First-principles data

compound  functional  remark  result
YSb(100)/CaCN2(01-12) interface  r²SCAN+rVV10  this method failed a lab check: work of separation  work of separation 0.617 J/m²
Td-WTe2–1L phosphorene interface  r²SCAN+rVV10 with HSE06 band edges  this method failed a lab check: a barrier's change between two contacts, against spectra  electron barrier 0.875 eV; hole barrier 0.642 eV
PbBrF(001)/BaSnO3(100) stack  r²SCAN+rVV10 with HSE06 band edges  -  valence offset (film less substrate) -1.64 eV; conduction offset (film less substrate) -0.965 eV
Fm-3m Al(111) on C2/c SrGeO3(11-1), fit 2  r²SCAN+rVV10  this method failed a lab check: work of separation  work of separation 0.632 J/m²